| Formula | Space group | System | lab value | Theory | Resistivity ρ at 300 K [μΩ cm] |
|---|---|---|---|---|---|
| ZrTi2C3 | I4/mmm | constrained to the Ti2VC3 lattice | - | DFT (PBEsol) | 10.1 |
| AlB2-type MgB2 | P6/mmm | at p = 5 GPa | MgB2 (AlB2 type, P6/mmm) at ambient pressure: resistivity = 8 μΩ cm (273 K) | DFT (r2SCAN) | 5.7 |
| W | - | biaxially strained by -3% in the (001) plane, cell otherwise fixed | unstrained W (body-centered cubic, Im-3m): resistivity = 5.5 μΩ cm | DFT (PBEsol) | 4.2 |
| CaCuO2 | P4/mmm | -1% biaxial strain in the (100) plane | - | DFT (PBEsol) | 6.2 |
| K | Im-3m | - | resistivity = 7.14 μΩ cm (298 K) | DFT (PBEsol) | 5.9 |
| AlWNbC | P63mc | - | - | DFT (r2SCAN) | 18.7 |
| CsCl-type LaMg | - | +2% [001] uniaxial strain, lateral dimensions fixed | - | DFT (PBEsol) | 43.9 |
| In | Cmce | - | In (A6, I4/mmm): resistivity = 8.37 μΩ cm | DFT (PBEsol) | 18.3 |